Calculated properties

Q: What does DD-PBE0 on HSE06 geometries give for C on the O site next to Sr on the Zr site in monoclinic ZrO₂ (P2₁/c, No. 14) (charge -1, spin 1/2, on the O site with 3 Zr at a mean 2.09 Å, about C1 symmetry, nucleus: C with 1 O at 1.44 Å and 2 Zr at 2.16 to 2.27 Å, part of the defect and with the most spin)?
A: The isotropic ¹³C hyperfine coupling a is 68.7 MHz, the axial ¹³C hyperfine coupling b (A∥ = a + 2b) is 61.1 MHz and the net spin on the atom (in its Voronoi cell) is 0.692 electrons.

Task: estimate the HISS result for Cu on B's site in cubic BAs (F-43m) (net spin 2 μB at charge 0 and 1 μB at charge -1) (remark: the spin is unsure).
Answer: mass-weighted displacement ΔQ between the charge states (0/-1) 2.22 amu^½ Å and largest displacement of an atom between the charge states (0/-1) 0.13 Å

Q: What does GGA-PBEsol give for the band of the O-H stretch of OH bonded to Hf (3 modes per cell) at the reacting site before the step O-H* + O-Hf(OH)3* → (O)2Hf(OH)2* + H2O (earlier: HfCl4 binds at O-H and loses Cl as HCl, then H2O replaces the grafted group's Cl with OH, releasing HCl (three times)) on hydroxylated α-Al₂O₃(0001) with a bridging OH density of 15.3 nm⁻² (A_cell = 1.4 nm²) (remark: not checked against measurements)?
A: The infrared intensity (per cell, field normal to the surface) is 56 km/mol.

Q: What does RPBE on r2SCAN geometries give for Ag diffusion via vacancies in IrAl (Pm-3m, No. 221) (substituting for Ir, as a complex with a vacant Ir site) (remark: not checked against measurements)?
A: The solute-vacancy binding energy (positive if they attract) is -0.04 eV.

Q: What does HSE06 on r2SCAN geometries give for an O atom (bonded to 3 Ga; 2.93 Å from the defect) at an O vacancy (charge +2; the missing O was bonded to 3 Ga; nearest metals Ga at 2.2 Å, Ga at 2.3 Å, Ga at 2.3 Å, Ga at 3.4 Å and In at 3.4 Å) in amorphous ternary oxide containing indium and gallium in a mole ratio of 1 to 5 (remark: such values missed their lab check; a learned potential made the glass)?
A: The quadrupole coupling C_Q of ¹⁷O is 3.72 MHz.

Q: What does r2SCAN+rVV10 with PBEsol's Born charges and ε∞ give for rock-salt MgO with 1 B on Mg sites and 1 N on O sites in a 16-formula-unit supercell (lowest-energy configuration found, relaxed at zero stress, space group Cm, pseudocubic axes a ≤ b ≤ c, single domain, clamped, 0 K) (remark: not checked against measurements; r2SCAN+rVV10 misses the rise in permittivity seen in real (Be,Mg)O films)?
A: The permittivity between fields of ±1 MV/cm (along c) is 9.98, the polarization induced by 1 MV/cm (along c) is 0.80 μC/cm² and the energy density stored at 1 MV/cm (along c) is 0.40 J/cm³.

Task: estimate the rev-vdW-DF2 result for the band of the O-H stretch of hydrogen-bonded OH bonded to In and Zn (one mode per cell) at the reacting site before the step O-H* + O-SiH2(NHtBu)* → (O)2SiH2* + tBuNH2 (earlier: SiH2(NHtBu)2 binds at O-H and loses NHtBu as tBuNH2) on amorphous InGaZnO₄ with a surface OH density of 6.9 nm⁻² (A_cell = 1.2 nm²) (remark: one small patch, and a learned potential made the glass).
Answer: mean length of the stretching bonds 0.983 Å

Q: What does r²SCAN give for an O atom (bonded to 2 Ga and 1 Zn; 3.65 Å from the defect) at an O vacancy (charge 0; the missing O was bonded to 3 Ga; nearest metals Ga at 1.2 Å, Ga at 1.7 Å, Ga at 2.6 Å, Ga at 3.1 Å and Ga at 3.1 Å) in amorphous ternary oxide containing gallium and zinc in a mole ratio of 5 to 1 (remark: not checked against measurements; a learned potential made the glass; includes a lasting rearrangement of the glass; with the core hole its sign may differ)?
A: The initial-state O 1s binding-energy shift (relative to its element's mean in the defect-free film) is -0.33 eV and the initial-state O 1s binding-energy shift (relative to the same atom without the defect) is -0.16 eV.

Task: estimate the HSE06 + one-dimensional multiphonon theory result for Co on the Zn site in ZnO (total magnetic moment 4 μB for q = +1 and 3 μB for q = 0) (remark: other routes probably dominate; depends on where the coupling is taken; such values missed their lab check badly, and real capture can be far faster).
Answer: direct multiphonon capture cross-section at 300 K (electron capture at charge +1) 2.7e-18 cm², direct multiphonon capture cross-section at 150 K (electron capture at charge +1) 4.2e-18 cm², direct multiphonon capture cross-section at 450 K (electron capture at charge +1) 2.5e-18 cm², direct multiphonon capture coefficient at 300 K (electron capture at charge +1) 6.4e-11 cm³/s and activation energy of the capture cross-section near 300 K (electron capture at charge +1) -0.01 eV

Task: estimate the LAK on r2SCAN+rVV10 geometries result for 2H-WSe2 (P63/mmc) with Ti on 4.17% of the W sites (6.7×10²⁰ cm⁻³) (bulk layered crystal, periodic array of neutral dopants, at the undoped r2SCAN+rVV10 lattice, no spin-orbit coupling) (remark: not checked against measurements; its carriers are neither clearly free nor bound).
Answer: shift of the conduction band edge on doping (aligned at the host's cores) 0.055 eV, spectral weight kept by the conduction band edge 97 %, share of the conduction band edge on Ti 1.0 % and spin splitting of the conduction band edge (minority minus majority) 0.036 eV

Q: What does optB88-vdW//rev-vdW-DF2 give for Ru(CH3C(O)CHC(CH2)O) adsorbed on Al/Ru-terminated RuAl(110) (remark: the same calculation in rev-vdW-DF2 missed its lab check)?
A: The formation energy (against Ru(s), CH4(g), H2O(g) and H2(g)) is 5.01 eV.

Q: What does PBEsol on HSE06 geometries give for Li on Ga's site in β-Ga2O3 (C2/m) (charge +1, spin 3/2, on the Ga site with 4 O at a mean 1.84 Å, about Cs symmetry, nucleus: Ga with 4 O at 1.82 to 1.89 Å, 3.54 Å from the atom with the most spin, mean of 2 alike) (remark: the ground state is unsure; the isotropic part lacks core polarization)?
A: The isotropic ⁶⁹Ga hyperfine coupling a is -24.0 MHz and the axial ⁶⁹Ga hyperfine coupling b (A∥ = a + 2b) is 0.46 MHz.

Task: estimate the ωB97M-V//ωB97X-D3(BJ) result for the protolytic ligand exchange Sn(N(CH₃)₂)4 + CH₃OH → Sn(N(CH₃)₂)3(CH₃O) + HN(CH₃)₂ in the gas phase.
Answer: reaction enthalpy at 298 K -25.7 kJ/mol, Gibbs energy of reaction at 100 °C and 1 bar -37.3 kJ/mol, Gibbs energy of reaction at 200 °C and 1 bar -40.2 kJ/mol, Gibbs energy of reaction at 300 °C and 1 bar -43.0 kJ/mol and Gibbs energy of reaction at 400 °C and 1 bar -45.7 kJ/mol

Q: What does TASK give for a germanium vacancy close to the Ge(001)/SiO₂ interface (2.0 Å on the Ge side of interface 1, site bonded to 4 Ge atoms) (remark: one site in one model; not converged with the cell's size; the same calculation in HSE06 missed its lab check)?
A: The effective correlation energy U (charge -1) is 0.26 eV, the effective correlation energy U (charge -2) is 0.86 eV and the effective correlation energy U (charge -3) is 0.19 eV.

Task: estimate the PBEsol ΔSCF on HSE06 geometries result for a Si atom (bonded to 3 N at 1.77 to 1.85 Å; 0.0 Å from the defect's centre; 5.2 Å into the amorphous Si3N4 from the interface at the N face (000-1) of GaN) at a Si dangling bond (backed by three N) (charge -1; 5.2 Å into the amorphous Si3N4 from the interface at the N face (000-1) of GaN) in a stack of Si3N4 on the polar faces of GaN (remark: atoms' shifts narrowly missed their lab check; one small model of the interface; the frozen core made Si's shifts 12% too large in test molecules).
Answer: core-level Si 2p binding-energy shift (relative to the same atom without the defect) -1.62 eV, initial-state part of the Si 2p shift (relative to the same atom without the defect) -1.24 eV and final-state (screening) part of the Si 2p shift (relative to the same atom without the defect) -0.38 eV

Task: estimate the r2SCAN+rVV10 result for polar orthorhombic (Pca21) Hf0.25Zr0.75O2 with Ge on 3.12% of the cation sites (stress-free, one quasi-random Zr24Hf7GeO64 cell).
Answer: mean bond length of Ge 1.928 Å

Task: estimate the r2SCAN with semicore states result for an O atom (bonded to 3 In at 2.05 to 2.15 Å) in amorphous ternary oxide containing indium and gallium in a mole ratio of 2 to 1 (sample 7, generated by quenching, no defect introduced) (remark: such values missed their lab check; a learned potential made the glass).
Answer: quadrupole coupling C_Q of ¹⁷O 3.65 MHz

Q: What does TASK give for a near-interface oxygen interstitial in a-Al₂O₃/bixbyite-In₂O₃(001) (2.7 Å into the amorphous Al2O3 from interface 2, bonded to 1 Al + 1 In + 1 O at charge +2, bonded to 3 Al at charge -2) (remark: one site in one model; the defect moves or rebonds away from this site; not converged with the cell's size; its depth differs with its charge; the same calculation in HSE06 missed its lab check)?
A: The effective correlation energy U (charge -1) is 0.09 eV.

Task: estimate the HSE06 on r2SCAN geometries result for an O atom (bonded to 2 In and 2 Ga; 2.90 Å from the defect) at an O vacancy (charge 0; the missing O was bonded to 3 Ga; nearest metals Ga at 1.5 Å, Ga at 1.5 Å, Ga at 2.4 Å, Ga at 3.0 Å and Ga at 3.0 Å) in amorphous ternary oxide containing indium and gallium in a mole ratio of 1 to 2 (remark: such values missed their lab check; a learned potential made the glass).
Answer: quadrupole coupling C_Q of ¹⁷O 1.04 MHz

Task: estimate the harmonic transition-state theory on optB88-vdW//rev-vdW-DF2 result for the Si₂H₆* → SiH₃SiH₂* + H* step on Si-terminated t-WSi₂(112) at a CH₃ precoverage of 4.8 nm⁻² (lateral cell area: 1.24 nm²) (remark: the same calculation in rev-vdW-DF2 missed its lab check on clean surfaces' barriers).
Answer: log10 of the forward rate constant in s⁻¹ (200 °C) 2.7, log10 of the forward rate constant in s⁻¹ (300 °C) 4.1, log10 of the forward rate constant in s⁻¹ (400 °C) 5.1 and log10 of the reaction probability per collision from the gas (300 °C, if the layer doesn't block it) -8.4

Q: What does r²SCAN give for cleavage through a sheet of interstitial Cu in the (10-10) plane of GaN (P63mc) (wurtzite structure, 1.51 Cu per nm² or 1 per 4 primitive cells of the plane, neutral cell, cut between atomic planes 1.84 Å apart, with Ga and N outermost on both sides, with Cu on the relaxed surface after cleaving) (remark: may be a surface state)?
A: The depth of the highest filled level below the vacuum level (of the face with Cu) is 4.77 eV.

Q: What does DD-RSH-CAM give for Sr on the In site in ordered In₀.₅Al₀.₅P (P-4m2, No. 115)?
A: The distance from the Sr atom to its nearest neighbour, P (charge +2) is 2.88 Å, the displacement of the Sr atom from the lattice site (charge +2) is 0.82 Å, the distance from the Sr atom to its nearest neighbour, P (charge 0) is 2.80 Å, the displacement of the Sr atom from the lattice site (charge 0) is 0.36 Å, the distance from the Sr atom to its nearest neighbour, P (charge -1) is 2.79 Å and the displacement of the Sr atom from the lattice site (charge -1) is 0.02 Å.

Task: estimate the optB88-vdW//rev-vdW-DF2 result for the reaction Hf(N(CH3)2)3(NH3)* → Hf(HN(CH3)2)(N(CH3)2)2(NH2)* on Hf/N-terminated HfN(100) (remark: the same calculation in rev-vdW-DF2 missed its lab check).
Answer: activation barrier from the adsorbed reactant 0.88 eV

Task: estimate the r2SCAN on r2SCAN+rVV10 geometries result for a free-standing (001) slab of tetragonal (P42/nmc) Hf₀.₅Zr₀.₅O₂ with 6 cation layers (indices based on a 3.6 × 3.6 × 5.2 Å unit cell, layered Hf/Zr ordering, 4 adsorbed H₂O per face, 26 Å² surface cell) (remark: not checked against measurements; it may have no barrier to the lower form; only metastable).
Answer: energy relative to the bulk monoclinic (P21/c) phase and free H2O at 0 K -95.1 meV per cation

Task: estimate the ωB97M-V/SMD//B3LYP-D4 result for TS3 of the aqueous SiF₃-N(SiH₃)₂ + HF₂⁻ reaction (Si–N cleavage, cluster model of SiN_x) (4 further explicit waters, etchant at 1 mol/L, associative path; at this point: 2 H transfers).
Answer: Si-N Wiberg bond order (bond to the leaving group) 0.53, intrinsic atomic orbital charge on the central Si 1.95 e and intrinsic atomic orbital charge on the leaving N -1.30 e

Task: estimate the optB88-vdW//rev-vdW-DF2 result for Mo(PhEt)2 adsorbed on Mo(321) precovered with 0.6 PhEt per nm² (1.67 nm² cell, PhEt: ethylbenzene) (remark: the same calculation in rev-vdW-DF2 missed its lab check on clean surfaces; an adsorbate's ring lies on the surface, and has nearly left its metal).
Answer: adsorption energy (negative if bound) -5.40 eV and change in adsorption energy from the clean surface (positive if weaker) 0.13 eV

Q: What does harmonic transition-state theory on optB88-vdW//rev-vdW-DF2 give for *SiFN(CH₃)₂ → *SiN(CH₃)₂ + *F on the Co/Si-terminated CoSi₂(110) facet (remark: the same calculation in rev-vdW-DF2 missed its lab check on barriers; the surface itself rearranges)?
A: The log10 of the forward rate constant in s⁻¹ (200 °C) is 6.4, the log10 of the forward rate constant in s⁻¹ (300 °C) is 7.9 and the log10 of the forward rate constant in s⁻¹ (400 °C) is 8.9.

Task: estimate the RPBE-D3(0) on r2SCAN+rVV10 geometries result for 1H-MoS₂ monolayer (free-standing) with two nearest-possible S vacancies on opposite faces, plus one P atom (at the penetration transition state) (remark: bonds of the sheet break open).
Answer: net spin moment 1 μB

Q: What does rev-vdW-DF2 give for the reaction (Cp)* → cyclo[CCHCHCHCH]* + H* on Ir(211) precovered with 5.5 O per nm² (lateral cell area: 1.09 nm²)?
A: The C-H distance in the transition state (breaking bond) is 1.61 Å, the magnitude of the transition state's imaginary frequency (rigid slab) is 725 cm-1, the net Bader charge on the adsorbate in the transition state is -0.06 e and the zero-point correction to the forward barrier is -0.19 eV.

Task: estimate the RPBE result for 3-atom tin cluster on the (111) surface of platinum (unreacted on the surface) (remark: the same calculation in r2SCAN+rVV10 missed its lab check).
Answer: energy of the heaped or upright form less the flat-lying form 2.46 eV

Task: estimate the r2SCAN+rVV10 result for the reaction La-O + HF → La-F + H-O of one molecule with one La-O bond in glassy La₂Hf₂O₇ (at one 2.4 Å bond picked as typical, with the attacked La bonded to 7 O, and the leaving O to 1 Hf and 2 La at angles of 100° and 106° to the bond, before the molecule comes) (remark: a learned potential made the glass).
Answer: Bader charge of the attacked La 2.13 e and Bader charge of the leaving O -1.30 e

Q: What does G0W0@ωB97X-D3(BJ)//ωB97X-D3(BJ) give for gaseous ReCl3 (name: rhenium trichloride) (remark: not checked against measurements)?
A: The binding energy of occupied level 13 (counted from the highest, with levels of like energy grouped) is 14.3 eV, the binding energy of occupied level 14 (counted from the highest, with levels of like energy grouped) is 14.6 eV, the binding energy of occupied level 15 (counted from the highest, with levels of like energy grouped) is 15.1 eV, the binding energy of occupied level 16 (counted from the highest, with levels of like energy grouped) is 25.0 eV and the binding energy of occupied level 17 (counted from the highest, with levels of like energy grouped) is 25.4 eV.